Calculated properties

BaSrPdGa (R3m) by MVS → computed VBM–CBM gap 0.00 eV
Cd3Zn3S2Se4 (Pm) by hybrid DFT (HSE06) → computed VBM–CBM gap 1.76 eV